Calculated properties

YRh6Si4 (P-6m2, hexagonal), neutral vacant rhodium site (Va_Rh) (4-fold site), periodic cell with 33 atoms; r2SCAN; average displacement of first-nearest-neighbor atoms away from the defect site: 0.021 Å; maximum host-atom displacement: 0.110 Å
WTi7Si5Ge3 (Pm), neutral Ge vacancy (next to 2 Ge, 2 Si, 7 Ti and 1 W), 32-atom cell; PBEsol; average displacement of first-nearest-neighbor atoms away from the defect site: -0.066 Å; maximum host-atom displacement: 0.380 Å
tetragonal CsO2 (I4/mmm), neutral O vacancy, 24-atom cell; r2SCAN; average displacement of first-nearest-neighbor atoms away from the defect site: -0.635 Å; maximum host-atom displacement: 0.635 Å
La2Cu4Zn3In (P-4m2, tetragonal), neutral vacant copper site (Va_Cu) (site 2 of 3), periodic cell with 30 atoms; r2SCAN; average displacement of first-nearest-neighbor atoms away from the defect site: -0.142 Å; maximum host-atom displacement: 0.147 Å
ordered Ta0.2Nb0.8Mo (P4/mmm, tetragonal), neutral tantalum antisite on the molybdenum site (Ta_Mo) (site 3 of 3), periodic cell with 40 atoms; r2SCAN; average displacement of first-nearest-neighbor atoms away from the defect site: 0.028 Å; maximum host-atom displacement: 0.029 Å
Sn4PtS10 (P-3m1, trigonal), neutral vacant sulfur site (Va_S) (site 4 of 5), periodic cell with 45 atoms; r²SCAN+D3(BJ); average displacement of first-nearest-neighbor atoms away from the defect site: 0.036 Å; maximum host-atom displacement: 0.699 Å
Pt3Ni5 (Cmmm, orthorhombic), neutral vacant platinum site (Va_Pt) (next to 10 Ni and 2 Pt), periodic cell with 32 atoms; r2SCAN; average displacement of first-nearest-neighbor atoms away from the defect site: -0.051 Å; maximum host-atom displacement: 0.111 Å
Pd5Al3 (P63/mcm, hexagonal), neutral vacant aluminum site (Va_Al), periodic cell with 32 atoms; r2SCAN; average displacement of first-nearest-neighbor atoms away from the defect site: -0.003 Å; maximum host-atom displacement: 0.190 Å
H4MnO2Br2 (C2/m), neutral H vacancy, 36-atom cell; PBEsol (remark: not the ground state); average displacement of first-nearest-neighbor atoms away from the defect site: 0.148 Å; maximum host-atom displacement: 0.375 Å
MgZn7S5Se3 (Cm, monoclinic), neutral vacant zinc site (Va_Zn) (site 1 of 7), periodic cell with 32 atoms; r2SCAN; average displacement of first-nearest-neighbor atoms away from the defect site: -0.042 Å; maximum host-atom displacement: 0.108 Å
ErPd3S4 (Pm-3n, cubic), neutral vacant erbium site (Va_Er), periodic cell with 32 atoms; PBEsol; average displacement of first-nearest-neighbor atoms away from the defect site: 0.090 Å; maximum host-atom displacement: 0.090 Å
SnSi4C (Imm2), neutral Si vacancy (site 2 of 4), 30-atom cell; r2SCAN; average displacement of first-nearest-neighbor atoms away from the defect site: -0.307 Å; maximum host-atom displacement: 0.476 Å
CaCO3-IIIb (P-1), neutral O vacancy (site 4 of 6), 40-atom cell; r2SCAN; average displacement of first-nearest-neighbor atoms away from the defect site: -0.227 Å; maximum host-atom displacement: 0.229 Å
Cs4Ag2PBi (Amm2, orthorhombic), neutral vacant bismuth site (Va_Bi), periodic cell with 32 atoms; r2SCAN; average displacement of first-nearest-neighbor atoms away from the defect site: -0.359 Å; maximum host-atom displacement: 0.539 Å
TiW6 (R-3m), neutral Ti vacancy, 28-atom cell; r2SCAN; average displacement of first-nearest-neighbor atoms away from the defect site: -0.045 Å; maximum host-atom displacement: 0.059 Å
Y2CrPt3Si4 (P-4m2, tetragonal), neutral platinum antisite on the silicon site (Pt_Si) (site 1 of 3), periodic cell with 30 atoms; r2SCAN; average displacement of first-nearest-neighbor atoms away from the defect site: 0.208 Å; maximum host-atom displacement: 0.215 Å
SrCuBiS3 (Cmcm, orthorhombic), neutral copper antisite on the strontium site (Cu_Sr), periodic cell with 36 atoms; r2SCAN; average displacement of first-nearest-neighbor atoms away from the defect site: -0.180 Å; maximum host-atom displacement: 0.286 Å
SrIrSi (P4/nmm), neutral Si-on-Ir antisite, 24-atom cell; r2SCAN; average displacement of first-nearest-neighbor atoms away from the defect site: 0.084 Å; maximum host-atom displacement: 0.103 Å
Sr2RhCoSi2 (P-4m2, tetragonal), neutral vacant strontium site (Va_Sr), periodic cell with 24 atoms; r2SCAN; average displacement of first-nearest-neighbor atoms away from the defect site: -0.003 Å; maximum host-atom displacement: 0.037 Å
LiIrF6 (R-3, rhombohedral), neutral lithium antisite on the iridium site (Li_Ir), periodic cell with 32 atoms; r2SCAN; average displacement of first-nearest-neighbor atoms away from the defect site: -0.022 Å; maximum host-atom displacement: 0.630 Å
Ga2Al4AsSb5 (P3m1, trigonal), neutral gallium antisite on the aluminum site (Ga_Al) (site 3 of 4), periodic cell with 36 atoms; r2SCAN; average displacement of first-nearest-neighbor atoms away from the defect site: 0.007 Å; maximum host-atom displacement: 0.014 Å
Mg6ZnIn2 (P-62m, hexagonal), neutral vacant magnesium site (Va_Mg) (12-fold site), periodic cell with 27 atoms; r2SCAN; average displacement of first-nearest-neighbor atoms away from the defect site: -0.088 Å; maximum host-atom displacement: 0.293 Å
Hf5In3 (P63/mcm, hexagonal), neutral vacant indium site (Va_In), periodic cell with 32 atoms; r2SCAN; average displacement of first-nearest-neighbor atoms away from the defect site: -0.069 Å; maximum host-atom displacement: 0.334 Å
V15Pt (Pm-3m), neutral Pt-on-V antisite (site 1 of 4), 32-atom cell; r2SCAN; average displacement of first-nearest-neighbor atoms away from the defect site: 0.052 Å; maximum host-atom displacement: 0.052 Å
W2MoReS8 (Imm2, orthorhombic), neutral vacant sulfur site (Va_S) (site 1 of 4), periodic cell with 24 atoms; r²SCAN+rVV10; average displacement of first-nearest-neighbor atoms away from the defect site: 0.058 Å; maximum host-atom displacement: 0.175 Å
Cr2MoVO6 (R3, rhombohedral), neutral vanadium antisite on the chromium site (site 1 of 2), periodic cell with 40 atoms; PBEsol; average displacement of first-nearest-neighbor atoms away from the defect site: 0.021 Å; maximum host-atom displacement: 0.029 Å
Cr3GaTiSe8 (R3m), neutral Se vacancy (next to 3 Cr), 26-atom cell; r2SCAN; average displacement of first-nearest-neighbor atoms away from the defect site: 0.081 Å; maximum host-atom displacement: 0.081 Å
La2AgCu3Al4 (P-4m2, tetragonal), neutral vacant aluminum site (Va_Al) (site 3 of 3), periodic cell with 30 atoms; r2SCAN; average displacement of first-nearest-neighbor atoms away from the defect site: -0.101 Å; maximum host-atom displacement: 0.423 Å
B4P2AsSb (R3m, rhombohedral), neutral vacant antimony site (Va_Sb), periodic cell with 72 atoms; r2SCAN; average displacement of first-nearest-neighbor atoms away from the defect site: -0.335 Å; maximum host-atom displacement: 0.691 Å
Cu3VS4 (I-42m, tetragonal), neutral vacant vanadium site (Va_V), periodic cell with 32 atoms; PBEsol; average displacement of first-nearest-neighbor atoms away from the defect site: -0.138 Å; maximum host-atom displacement: 0.197 Å
Y5Pd2Ag (Fmmm, orthorhombic), neutral vacant palladium site (Va_Pd), periodic cell with 32 atoms; r2SCAN; average displacement of first-nearest-neighbor atoms away from the defect site: 0.008 Å; maximum host-atom displacement: 0.056 Å
V12AuGa3 (Pmmm, orthorhombic), neutral vacant gallium site (Va_Ga) (site 2 of 2), periodic cell with 32 atoms; r2SCAN; average displacement of first-nearest-neighbor atoms away from the defect site: 0.023 Å; maximum host-atom displacement: 0.132 Å